formula & space group & system & method & remark & result \\
\hline
NbMo$_{3}$Se$_{6}$Te$_{2}$ & P3m1 & I at the Te position (site 1 of 2), substituted fraction x = 1/8 & HSE06 & - & electronic density of states near the Fermi level (within about 0.4 eV) 0.265 states/eV per atom \\
Ca2CrTaO6 & C2/m & neutral Cr-on-Ca antisite, 40-atom cell & WC & not the ground state & net spin magnetisation per cell 16 μ_B; max. atomic spin moment m$_{s}$ 3.610 μ_B \\
NiTa2O6 & P42/mnm & Sc substituting for Ta, 1 in 8 & r2SCAN+rVV10 & - & calculated largest energy gap near the Fermi level 0.706 eV; calculated highest occupied to lowest unoccupied eigenvalue gap 0.137 eV \\
HfTiNi$_{2}$Cu$_{2}$In$_{2}$ & P-4m2 & - & r²SCAN & - & a 4.382 Å; unit-cell parameter c 6.229 Å \\
TiNb$_{2}$Mo$_{4}$Al intermetallic & R-3m & (10-10) surface plane, d$_{slab}$ = 3.9 Å & PBEsol & - & specific surface energy 2.62 J/m2 \\
lanthanum zinc titanate (La$_{2}$ZnTiO$_{6}$) & P2$_{1}$/c & Hf at the La position, substituted fraction x = 1/8 & PBEsol & - & net spin magnetisation per cell 1 μ_B; max. atomic spin moment m$_{s}$ 0.200 μ_B \\
potassium tungsten sulfide K$_{3}$WS$_{4}$ & I-43m & neutral K vacancy, 32-atom cell, chemical potentials of the pure elements & r2SCAN-L & doubtful: it includes the strain energy of another functional's geometry & E$_{form}$ 1.01 eV \\
ScAuZnAl intermetallic & F-43m & - & r2SCAN+D3(BJ)-ATM+SOC & - & electronic density of states near the Fermi level (within about 0.2 eV) 0.278 states/eV per atom; average Fermi velocity 8.441 10⁵ m/s \\
HfTe & P4/nmm & sheet, 3 layers & HSE06+D3(BJ) & - & calculated electronic band gap 0.00 eV \\
strontium cobalt copper phosphide Sr$_{2}$CoCuP$_{2}$ & P-6m2 & neutral Sr vacancy, 24-atom cell, chemical potentials of the pure elements & HSE06 & doubtful: it includes the strain energy of another functional's geometry & E$_{form}$ 0.70 eV \\
Hf2VS4Te2 & C2/m & - & HSE06+D3(BJ) & - & net magnetization 0.20 Bohr magnetons per atom \\
(11-20)-oriented ordered Zr$_{0.5}$Ti$_{0.5}$B$_{2}$ surface & P6/mmm & d$_{slab}$ = 4.6 Å & HSE12s & doubtful: it includes the strain energy of another functional's geometry & specific surface energy 3.93 J/m2 \\
rubidium silver iron fluoride Rb$_{2}$AgFeF$_{6}$ & Fm-3m & - & r²SCAN & not the ground state & a 8.646 Å \\
niobium germanide Nb$_{10}$Ge$_{7}$ & P-31m & (11-20) surface plane, d$_{slab}$ = 7.8 Å & HSE06 & - & electronic density of states near the Fermi level (within about 0.2 eV) 0.403 states/eV per atom \\
nickel phosphorus triselenide (NiPSe$_{3}$) & C2/m & - & HSE06 & not the ground state & max. atomic spin moment m$_{s}$ 1.460 μ_B \\
zirconium(I) chloride (ZrCl) & P-3m1 & 2D slab, 3 ML & r2SCAN+D3(BJ) & - & cleavage energy E$_{cl}$ 0.34 J/m2 \\